First-principles data

compound	symmetry	case	method	remark	result
NbOBrI2	C2/m, no. 12	Mo_Nb, site fraction 1/6	CAM-B3LYP	doubtful: the result may have an error that comes from the set-up or the analysis	largest atomic spin magnetic moment 0.567 μB
MgHgO2	R-3m, no. 166	Cu_Mg, site fraction 1/13	r2SCAN	-	energy of substitution 5.23 eV
GaAlGe	F-43m	(110) surface, 4.4 Å film	r2SCAN	-	electron work function 4.37 eV
Ru6IrAg	P4/mmm	neutral Ir vacancy, 32-atom cell	BLYP	-	DOS near E_F (about ±0.4 eV) 1.361 states/eV per atom
Pb4S3Se	P2/m, no. 10	Se_S× (site 1 of 3), 32-atom supercell	r²SCAN+rVV10	-	mean radial shift ⟨Δr⟩ of the defect's first neighbours (negative if inward) 0.051 Å; maximum change in position of a host atom 0.061 Å
TaV2Si6(001)	C222, no. 21	t_film = 19.2 Å	PBEsol	-	specific surface energy 2.43 J/m²
SnGe3	R-3	(10-10) surface, 9.0 Å film	r2SCAN	-	electron work function 4.45 eV
Zr5Ti2N7	I4/mmm, no. 139	Nb_Ti, with 10% niobium	HSE06	-	DOS near E_F (about ±0.4 eV) 0.316 states/eV per atom
Ba2MgPd4In3	C222, no. 21	Rb_Ba, site fraction 1/6	r2SCAN	-	energy of substitution 1.62 eV
VMoF6	R-3, no. 148	-	PBEsol	-	lowest ω_opt(Γ) (< 0 if imaginary) 106.5 cm^-1
BaCoO3(100)	Cmcm, no. 63	t_film = 5.7 Å	r2SCAN	-	largest atomic spin magnetic moment 2.006 μB
fluorite CaF2	-	O_F, with 12.5% oxygen	LDA	-	net spin magnetic moment per cell 1 μB; largest atomic spin magnetic moment 0.479 μB
Ti2GaC MAX phase	-	-	HSE06	-	DOS near E_F (about ±0.4 eV) 0.262 states/eV per atom
LiYS2	I41/amd, no. 141	-	PET-OMAD-S (machine-learned potential)	-	modulus of rigidity (Hill average) 36.00 GPa; VRH Young's modulus 89.39 GPa; c11 160.7 GPa; c12 30.36 GPa; c13 25.86 GPa; c33 71.31 GPa
YCo5	P6/mmm, no. 191	Ni_Co (6-fold site), with 10% nickel	PBEsol	-	DOS near E_F (about ±0.4 eV) 1.437 states/eV per atom; spin polarization near E_F -63.70 %; net spin magnetic moment per cell 12.41 μB; largest atomic spin magnetic moment 1.448 μB
Ca3Ag2	P4/mbm, no. 127	-	PET-OMAD-S (machine-learned potential)	-	formation enthalpy -0.27 eV per atom